Calculated properties

With rev-vdW-DF2//r2SCAN+rVV10, we obtain for the etch reaction 1/2 In2O3(s) + 3 HCl(g) + N2H4(g) → InCl3(N2H4)(g) + 1.5 H2O(g) of bulk In2O3 in Ia-3 (remark: only r2SCAN+rVV10 has a lab check's verdict; the last uptake includes an O atom's return to its site) an overall reaction energy per atom removed of -1.58 eV. Calculations on the reaction Sn* + 4 F* + SiI4(g) → Sn vacancy + SnF3I(g) + SiFI3(g) at a top Sn atom (originally bonded to 6 F) on (001) surface of SnF₄ (1.65 nm² surface cell) with rev-vdW-DF2//r2SCAN+rVV10 (remark: r2SCAN+rVV10 missed its lab check on which materials etch) yield an overall reaction energy per atom removed of 2.02 eV. Calculations on the etch reaction MgCl2(s) + en(g) → MgCl2(en)(g) (en = ethylenediamine) of MgCl₂ in its bulk form in R-3m with RPBE//r2SCAN+rVV10 (remark: only r2SCAN+rVV10 has a lab check's verdict) yield an overall reaction energy per atom removed of -0.24 eV. With r2SCAN+rVV10, we obtain for the reaction Zn* + 2 F* + 2 CO(g) → Zn vacancy + ZnF2(CO)2(g) at a top Zn atom (originally bonded to 4 F and 1 O) on fluorine-passivated wurtzite ZnO(101̄0) with 11.9 fluorine atoms per nm² (1.34 nm² surface cell) (remark: not checked against measurements; the surface is metastable, as it has a lower form) an overall reaction energy per atom removed of 2.18 eV. Calculations on the reaction Al* + 3 F* + 3 HBr(g) → Al vacancy + AlBr3(g) + 3 HF(g) at a top Al atom (originally bonded to 4 F and 2 O) on amorphous AlOF (after surface restructuring, in a cell of 1.39 nm²) with RPBE//r2SCAN+rVV10 (remark: r2SCAN+rVV10 missed its lab check on which materials etch; one site of one small amorphous model) yield an overall reaction energy per atom removed of 3.63 eV. With RPBE//r2SCAN+rVV10, we obtain for the reaction Rh* + 2 Hhfac(g) → Rh(hfac)2(g) + H2(g) at the added Rh atom (originally bonded to 3 Rh) on Rh(111) slab with an adatom (1.55 nm² surface cell) (remark: not checked against measurements; its electronic state is in doubt; r2SCAN+rVV10's magnetism here may be an artefact) an overall reaction energy per atom removed of 0.38 eV. Calculations on the etch reaction NiCl2(s) + 2 PF3(g) → NiCl2(PF3)2(g) of bulk NiCl2 in R-3m with RPBE//r2SCAN+rVV10 (remark: only r2SCAN+rVV10 has a lab check's verdict) yield an overall reaction energy per atom removed of -0.18 eV. Calculations on the reaction Cu* + 2 Cl* + 2 NMe3(g) → Cu vacancy + CuCl2(NMe3)2(g) at a top Cu atom (originally bonded to 4 Cl) on (001) surface of CuCl₂ (1.67 nm² surface cell) with rev-vdW-DF2//r2SCAN+rVV10 (remark: not checked against measurements; a lower magnetic state may exist; its electronic state is in doubt) yield an overall reaction energy per atom removed of 0.76 eV. Calculations on the reaction Mg* + 2 HCl(g) + NH3(g) → Mg vacancy holding 2 H + MgCl2(NH3)(g) at a top Mg atom (originally bonded to 5 O) on clean (100) surface of MgO (1.41 nm² surface cell) with HSE06-D3(BJ)//r2SCAN+rVV10 (remark: not checked against measurements) yield an overall reaction energy per atom removed of -0.01 eV. With HSE06-D3(BJ)//r2SCAN+rVV10, we obtain for the etch reaction ZrF4(s) + HCl(g) → ZrF3Cl(g) + HF(g) of bulk ZrF4 in C2/c (remark: only r2SCAN+rVV10 has a lab check's verdict) an overall reaction energy per atom removed of 2.43 eV. With ωB97M-V//r2SCAN+rVV10, we obtain for the reaction Hf* + 4 F* + 3 HI(g) → Hf vacancy + HfFI3(g) + 3 HF(g) at a top Hf atom (originally bonded to 6 F) on (100) surface of HfF₄ (1.52 nm² surface cell) (remark: r2SCAN+rVV10 missed its lab check on which materials etch) an overall reaction energy per atom removed of 4.70 eV. Calculations on the reaction Hf* + 4 F* + 2 SiCl4(g) → Hf vacancy + HfF2Cl2(g) + 2 SiFCl3(g) at a top Hf atom (originally bonded to 6 F) on amorphous HfF4 (1.39 nm² cell) with r2SCAN+rVV10 (remark: this method missed its lab check on which materials etch; one site of one small amorphous model) yield an overall reaction energy per atom removed of 2.28 eV. Calculations on the reaction Al* + 3 F* + 2 SiH4(g) → Al vacancy + AlH2F(g) + 2 SiH3F(g) at a top Al atom (originally bonded to 3 F and 3 O) on fluorinated α-Al2O3(0001), with 10.2 F per nm² (in a rebuilt form of the surface, 1.37 nm² cell) with RPBE//r2SCAN+rVV10 (remark: r2SCAN+rVV10 missed its lab check on which materials etch; the starting site has a lower form; the surface has many rebuilt forms, and lower ones may exist) yield an overall reaction energy per atom removed of 3.99 eV. Calculations on the reaction Zn* + 2 F* + 2 SiCl4(g) → ZnCl2(g) + 2 SiFCl3(g) at the added Zn atom (originally bonded to 5 F) on ZnF₂(110) surface with one added formula unit of ZnF₂ (1.65 nm² surface cell) with ωB97M-V//r2SCAN+rVV10 (remark: r2SCAN+rVV10 missed its lab check on which materials etch) yield an overall reaction energy per atom removed of 0.01 eV. Calculations on the reaction Hf* + 4 F* + H2(g) → Hf vacancy + HfHF3(g) + HF(g) at a top Hf atom (originally bonded to already come out onto the surface, 6.3 Å from its site, and has 6 F) on F-terminated m-HfO₂(1̄11) (18.3 F nm⁻²) (after surface restructuring, in a cell of 1.31 nm²) with RPBE//r2SCAN+rVV10 (remark: r2SCAN+rVV10 missed its lab check on which materials etch; the surface has many rebuilt forms, and lower ones may exist; the surface is metastable, as it has a lower form) yield an overall reaction energy per atom removed of 3.03 eV. With rev-vdW-DF2//r2SCAN+rVV10, we obtain for the reaction Ga* + 3 F* + Sn(acac)2(g) → Ga vacancy + GaF2(acac)(g) + SnF(acac)(g) at a top Ga atom (originally bonded to 5 F) on GaF₃(011̄2) at its fivefold site (2.01 nm² surface cell) (remark: r2SCAN+rVV10 missed its lab check on which materials etch) an overall reaction energy per atom removed of 2.56 eV. With rev-vdW-DF2//r2SCAN+rVV10, we obtain for the reaction Sc* + 3 F* + CH3OH(g) → Sc vacancy + ScF2(OCH3)(g) + HF(g) at a top Sc atom (originally bonded to 5 F) on ScF₃(100) at its fivefold site (1.62 nm² surface cell) (remark: r2SCAN+rVV10 missed its lab check on which materials etch; the vacancy's form may be peculiar to r2SCAN+rVV10) an overall reaction energy per atom removed of 5.51 eV. Calculations on the etch reaction AlF3(s) + HCl(g) → AlF2Cl(g) + HF(g) of AlF₃ in its bulk form in R-3c with r2SCAN+rVV10 yield an overall reaction energy per atom removed of 3.64 eV. With r2SCAN+rVV10, we obtain for the etch reaction NiF2(s) + 2 Hacac(g) → Ni(acac)2(g) + 2 HF(g) of NiF₂ in its bulk form in P42/mnm (remark: another spin state is close in energy) an overall reaction energy per atom removed of 1.68 eV. Calculations on the etch reaction ZrO2(s) + 4 HCOOH(g) → Zr(HCOO)4(g) + 2 H2O(g) of bulk ZrO2 in P21/c with HSE06-D3(BJ)//r2SCAN+rVV10 (remark: only r2SCAN+rVV10 has a lab check's verdict) yield an overall reaction energy per atom removed of 1.06 eV. Calculations on the reaction Y* + 3 F* + Hhfac(g) → Y vacancy + YF2(hfac)(g) + HF(g) at a top Y atom (originally bonded to 8 F) on YF3(010) (1.66 nm² cell) with r2SCAN+rVV10 (remark: this method missed its lab check on which materials etch) yield an overall reaction energy per atom removed of 5.75 eV. Calculations on the etch reaction InF3(s) + H(Me2amd)(g) → InF2(Me2amd)(g) + HF(g) (Me2amd = N,N'-dimethylacetamidinate) of InF₃ in its bulk form in R-3c with RPBE//r2SCAN+rVV10 (remark: only r2SCAN+rVV10 has a lab check's verdict) yield an overall reaction energy per atom removed of 1.43 eV. Calculations on the reaction Ti* + 4 F* + 2 Sn(acac)2(g) → Ti vacancy + TiF2(acac)2(g) + 2 SnF(acac)(g) at a top Ti atom (originally bonded to 4 O and 2 F) on fluorinated anatase TiO₂(101) surface bearing 10.3 F per nm² (1.16 nm² surface cell) with ωB97M-V//r2SCAN+rVV10 (remark: r2SCAN+rVV10 missed its lab check on which materials etch) yield an overall reaction energy per atom removed of 3.12 eV. Calculations on the reaction Li* + F* + Sn(acac)2(g) → Li vacancy + Li(acac)(g) + SnF(acac)(g) at a top Li atom (originally bonded to 5 F) on (100) surface of LiF (1.18 nm² surface cell) with r2SCAN+rVV10 (remark: this method missed its lab check on which materials etch) yield an overall reaction energy per atom removed of 3.24 eV.